First-principles data

adlayer of dmbd on Ru(10-11), 0.93 nm² cell, dmbd: 2,3-dimethylbutadiene
functional: RPBE//rev-vdW-DF2
remark: not checked against measurements
mean adsorption energy (per adsorbate, negative for favorable adsorption) at a surface density of 1.1 nm⁻²: -1.04 eV
mean adsorption energy (per adsorbate, negative for favorable adsorption) at a surface density of 2.2 nm⁻²: -0.69 eV
mean adsorption energy (per adsorbate, negative for favorable adsorption) at a surface density of 3.2 nm⁻²: 0.12 eV

surface-bound NO on the (111) facet of molybdenum, simulation cell of 1.2 nm² in the surface plane
functional: rev-vdW-DF2
remark: the surface itself rearranges; at best metastable in rev-vdW-DF2; a forced packing, past saturation
mean adsorption energy (per adsorbate, negative for favorable adsorption) at a surface density of 17.5 nm⁻²: -2.19 eV